First-principles data

With WC, we obtain for WRuIr2 in I4/mmm a D(E) averaged from about 0.2 eV below to about 0.2 eV above EF of 0.694 states/eV per atom and an average vF of 4.588 10⁵ m/s.
Calculations on zinc silicide (Zn3Si) in Cmmm (cell parameters taken from Cu3Si) with DFT-r2SCAN yield a D(E) averaged from about 0.2 eV below to about 0.2 eV above EF of 0.246 states/eV per atom, an isotropically averaged Drude plasma energy of 11.82 eV and a (ρλ)_avg over directions of 5.680 10⁻¹⁶ Ω m².